Calculated properties

- the reaction WCp2* + O* → W(cyclo[CCHCHCHCH])(Cp)* + OH* on W(110): optB88-vdW//rev-vdW-DF2 (remark: this method puts whole depositions too far uphill) ΔE of reaction with adsorbates at infinite separation 0.48 eV
- clean Ru(0001), reaction triazole → C2H2N3* + H* (by C-H scission; triazole = 1,2,4-triazole), 1.01 nm² cell: r²SCAN+rVV10 (remark: not checked against measurements) reaction energy with the products still adsorbed and the surface annealed, referenced to the separated reactants -2.35 eV
- BHOH* → BH* + OH* on Mo(110): rev-vdW-DF2 (remark: not checked against measurements) ΔE of reaction with adsorbates at infinite separation -0.11 eV
- amorphous phase of ZrO2, reaction Zr-O + HCl → Zr-Cl + H-O of one molecule with one Zr-O bond, at one 1.94 Å bond picked for a low transition state and for a low product, with the attacked Zr bonded to 6 O, and the leaving O to 2 Zr at an angle of 150° to the bond: rev-vdW-DF2 on r²SCAN+rVV10 geometries (remark: the same calculation in r2SCAN+rVV10 missed its lab check on reaction energies; a learned potential made the glass; other bonds change too; the search is unsure in glasses with a metal; the molecule falls apart with no barrier; includes a lasting rearrangement of the glass) overall reaction energy from the free gas molecule and guest-free glass to the product (negative if downhill) -0.59 eV
- Cu2O(100) with 5.6 bridging OH per nm² (a model of copper's native oxide), reaction [C2H3O2]* + Ru(tmm)(CO)3 → [C2H3O2]Ru(tmm)(CO)2* + CO (Ru(tmm)(CO)3 = tricarbonyl(trimethylenemethane)ruthenium) at a full inhibitor layer of acetic acid (bound by AcOH + OH* → C2H3O2* + H2O; 5.6 per nm²), 1.43 nm² cell: optB88-vdW//r²SCAN+rVV10 (remark: not checked against measurements; the separated products may be too high) reaction energy to the fully separated products, referenced to the separated reactants 0.89 eV
- the reaction cyclo[CH(Si)CHCHCHCH]* → (Cp)* + Si* on Si-terminated MnP-type RhSi(011) (axes b < a < c): rev-vdW-DF2 (remark: not checked against measurements) ΔE of reaction with adsorbates at infinite separation -0.04 eV
- reaction Al(CH3CH(CH3)O)(N(CH3)2)2* → Al(N(CH3)2)2* + CH3CH(CH3)O* on Al-terminated Al3Ti(110): optB88-vdW//rev-vdW-DF2 (remark: this method puts whole depositions too far uphill) ΔE of reaction with adsorbates at infinite separation 0.06 eV
- the reaction SiHCl2* → SiCl2* + H* on Ni/Si-terminated NiSi(111): r²SCAN+rVV10//rev-vdW-DF2 (remark: not checked against measurements) ΔE of reaction with adsorbates at infinite separation -0.65 eV
- reaction Al(CH3)2* + CuI* → Al(CH3)2I* + Cu* on Cu(111): RPBE//rev-vdW-DF2 (remark: this method puts whole depositions too far uphill) ΔE of reaction with adsorbates at infinite separation 0.00 eV
- reaction HN(CH3)2* → N(CH3)2* + H* on Si-terminated tetragonal MoSi2(112) precovered with 2.4 N(CH3)2 per nm², 1.24 nm² cell: rev-vdW-DF2 (remark: not checked against measurements) ΔE of reaction with adsorbates at infinite separation -0.16 eV
- reaction Ir(CH2CHCHCH2)* + O* → Ir(CH2CHCCH2)* + OH* on the Ir(211) surface: RPBE//rev-vdW-DF2 (remark: this method puts whole depositions too far uphill) ΔE of reaction with adsorbates at infinite separation 0.55 eV
- non-crystalline Si3N4 with 4.3 surface NH2 and 4.3 surface NH per square nanometer, reaction [C5H7O2]* + Mo(MeCp)(CO)2(NO) → [C5H7O2]Mo(MeCp)(CO)(NO)* + CO (Mo(MeCp)(CO)2(NO) = dicarbonyl(methylcyclopentadienyl)(nitrosyl)molybdenum) at a full inhibitor layer of acetylacetone (enol) (bound by Hacac + NH2* → C5H7O2* + NH3; 3.4 per nm²), 1.16 nm² cell: r²SCAN+rVV10 (remark: not checked against measurements; its edge-sharing tetrahedra may be unusually reactive; one patch of a glass that a learned potential made; the slab has a lower form) reaction energy with the products still adsorbed, referenced to the separated reactants 0.49 eV, reaction energy to the fully separated products, referenced to the separated reactants 0.64 eV
- clean TaC(100) surface, etch step HBr(g) → Br (on 1 Ta) + H (on 1 C) (HBr breaking its H-Br bond), 1.29 nm² cell: rev-vdW-DF2//r²SCAN+rVV10 (remark: not checked against measurements) ΔE_rxn (separated reactants → product) -1.32 eV
- the reaction cyclo[C(CH2CH3)(SiI3)CHCHCHCH]* → (EtCp)* + SiI3* on Si-terminated CoSi2(111): optB88-vdW//rev-vdW-DF2 (remark: not checked against measurements) ΔE of reaction with adsorbates at infinite separation -1.10 eV
- Si(001)-(2×1):Cl surface with SB steps of the rebonded type, bare only at the reaction site, reaction H* + H* → H2(g) (recombinative desorption) at two neighbouring rebonded atoms at a step's foot (Ge-H and Ge-H), 4.73 nm² cell: RPBE//r²SCAN+rVV10 (remark: not checked against measurements; a state with two lone dangling bonds may have a lower, spin-polarized form) overall reaction energy, products separated 1.36 eV, ΔE_r to the adsorbed product state, prior to desorption 1.38 eV, E_des (product) -0.02 eV
- Cl–H bond cleavage in adsorbed HCl, leaving Cl* and H*, on Al3Sc(111) with mixed Al/Sc termination: rev-vdW-DF2 (remark: not checked against measurements) ΔE of reaction with adsorbates at infinite separation -1.82 eV
- amorphous SiO2 with 4.1 OH per 100 Å² of surface, reaction O-[C8H11O2Si]* + HfCp(NMe2)3 → O-Hf(C5H5)(NMe2)2* + [C8H11O2Si]NMe2 (HfCp(NMe2)3 = (cyclopentadienyl)tris(dimethylamido)hafnium) at a full inhibitor layer of trimethoxy(phenyl)silane (bound by SiPh(OMe)3 + H* → SiC8H11O2* + CH4O; 2.1 per nm²), less one molecule per cell,, 1.45 nm² cell: HSE06-D3(BJ)//r²SCAN+rVV10 (remark: not checked against measurements; one patch of a glass that a learned potential made; the reference layer relaxed to a lower form; the slab has a lower form) reaction energy with the products still adsorbed, referenced to the separated reactants 0.03 eV, reaction energy to the fully separated products, referenced to the separated reactants -0.05 eV
- amorphous phase of Zn2SiO4, reaction Si-O + HF → Si-F + H-O of one molecule with one Si-O bond, lowest found in a search over such bonds: r²SCAN+rVV10 (remark: this method missed its lab check on reaction energies; a learned potential made the glass; the search is unsure in glasses with a metal) overall reaction energy from the free gas molecule and guest-free glass to the product (negative if downhill) -1.14 eV
- the reaction CCHCHCC* → CHCHCC* + C* on Mo/N-terminated β-Mo2N(001): r²SCAN+rVV10//rev-vdW-DF2 (remark: not checked against measurements) ΔE of reaction with adsorbates at infinite separation -0.61 eV
- amorphous MoO3 with 4.1 OH per nm² (a model of molybdenum's native oxide), reaction O-H* + MoF6 → O-MoF5* + HF, 1.46 nm² cell: ωB97M-V//r²SCAN+rVV10 (remark: not checked against measurements; one patch of a glass that a learned potential made) reaction energy to the fully separated products, referenced to the separated reactants -0.15 eV
- organosilicate glass (SiCOH) with CH3/Si = 1 (Si22C22O33H66 model), reaction Si-O + HCl → Si-Cl + H-O of one molecule with one Si-O bond, at one 1.64 Å bond picked for a low transition state, with the attacked Si bonded to O at 1.62, O at 1.64, O at 1.65 and C at 1.84 Å, and the leaving O to 2 Si at an angle of 127° to the bond: PBE0-D3(BJ) on r²SCAN+rVV10 geometries (remark: the same calculation in r2SCAN+rVV10 missed its lab check on reaction energies; the glass is a bond-switching model) overall reaction energy from the free gas molecule and guest-free glass to the product (negative if downhill) 0.01 eV
- reaction Rh(CH2CHCHCH2)(Cp)* → Rh(cyclo[CCHCHCHCH])(CH2CHCHCH2)* + H* on Rh(111): RPBE//rev-vdW-DF2 (remark: this method puts whole depositions too far uphill) ΔE of reaction with adsorbates at infinite separation -0.59 eV
- reaction Al(CH3)2Cl2* + Cu* → Al(CH3)Cl2* + Cu(CH3)* on Al-terminated θ-CuAl2(001): rev-vdW-DF2 (remark: this method puts whole depositions too far uphill; the surface itself rearranges) ΔE of reaction with adsorbates at infinite separation -0.03 eV
- otherwise H-covered 4H-SiC(000-1) with bilayer steps, reaction C2H5* → H* + C2H4(g) (β-hydride elimination; the group's β H atom goes to the Si atom that bore the alkyl) at two neighbouring atoms of a step's edge (Si-C2H5 and Si-H), 2.62 nm² cell: RPBE//r²SCAN+rVV10 (remark: not checked against measurements) overall reaction energy, products separated 0.50 eV, ΔE_r to the adsorbed product state, prior to desorption 0.55 eV, E_des (product) -0.05 eV
- cleavage of C2H2* into 2 CH* on Si-terminated WSi2(112) in its tetragonal phase: RPBE//rev-vdW-DF2 (remark: not checked against measurements; the surface itself rearranges) ΔE of reaction with adsorbates at infinite separation -0.67 eV
- amorphous HfO2 with 6.7 OH per 100 Å² of surface, reaction [C4H10O3P]H* + Hf(NMe2)4 → [C4H10O3P]Hf(NMe2)3* + HNMe2 (Hf(NMe2)4 = tetrakis(dimethylamido)hafnium) at a full inhibitor layer of butylphosphonic acid (bound by BuPO3H2 + OH* → PC4H10O3* + H2O; 3.3 per nm²), 1.19 nm² cell: r²SCAN+rVV10 (remark: not checked against measurements; one patch of a glass that a learned potential made; the separated products may be too high) reaction energy to the fully separated products, referenced to the separated reactants -0.83 eV
- Si(111) with every top Si atom bearing a single F, etch step (*Si)3Si• + FNO(g) → (*Si)3SiF + NO(g) (the dangling bond taking F from FNO), 1.15 nm² cell: HSE06-D3(BJ)//r²SCAN+rVV10 (remark: not checked against measurements) energy of the separated products relative to the separated reactants -2.89 eV, reaction energy from the separated reactants to the adsorbed products, before desorption -2.98 eV, reaction energy of the product desorption step 0.10 eV
- amorphous phase of Ga2O3, reaction Ga-O + H2O → Ga-OH + H-O of one molecule with one Ga-O bond, at one 1.93 Å bond picked for a low transition state, with the attacked Ga bonded to 4 O, and the leaving O to 3 Ga at angles of 93° and 137° to the bond: r²SCAN on r²SCAN+rVV10 geometries (remark: the same calculation in r2SCAN+rVV10 missed its lab check on reaction energies; a learned potential made the glass; other bonds change too; the search is unsure in glasses with a metal; the molecule falls apart with no barrier) overall reaction energy from the free gas molecule and guest-free glass to the product (negative if downhill) -0.76 eV
- SiF3I* → SiF3* + I* on the Si-terminated NiSi2(111) surface: rev-vdW-DF2 (remark: not checked against measurements) ΔE of reaction with adsorbates at infinite separation -1.04 eV
- amorphous Al2O3 with 7.2 OH per 100 Å² of surface, reaction O-H* + MoCl5 → O-MoCl4* + HCl at a full inhibitor layer of butylphosphonic acid (bound by BuPO3H2 + OH* → PC4H10O3* + H2O; 5.4 per nm²), less one molecule per cell,, 1.11 nm² cell: optB88-vdW//r²SCAN+rVV10 (remark: not checked against measurements; one patch of a glass that a learned potential made; the reference layer relaxed to a lower form; the slab has a lower form) reaction energy to the fully separated products, referenced to the separated reactants -0.14 eV
- TiN(111) capped by 1 ML O in the next-layer N positions, with one in three O bearing H, reaction pyridine → C5H4N* + H* (by C-H scission), 0.93 nm² cell: RPBE//r²SCAN+rVV10 (remark: not checked against measurements) reaction energy with the products still adsorbed, referenced to the separated reactants 1.90 eV
- COOH* → CO* + OH* on Al-terminated Al3Ta(110): r²SCAN+rVV10//rev-vdW-DF2 (remark: not checked against measurements) ΔE of reaction with adsorbates at infinite separation -0.83 eV